DFT results

Crystal, Symmetry, Theory, Volume [Å³/atom]
VSbF8, P21, r2SCAN+rVV10, 13.6
LaMoN3, Cm, DFT-r2SCAN, 13.7